First-principles data

Calculations on Hf₂Si (space group I4/mcm) (uniaxially strained by +2% along [110], zero transverse strain) with DFT (r2SCAN) yield an electronic density of states near the Fermi level (within about 0.2 eV) of 0.333 states/eV per atom, a strain energy Es of 6.162 meV atom⁻¹ and a longitudinal stress in uniaxial tension (+) or compression (−) of 5.240 GPa.